| crystal | space group | method | density of states within about 0.2 eV of the Fermi level [states/eV per atom] |
|---|---|---|---|
| cubic PdAl | P2_13 | MS2 | 0.264 |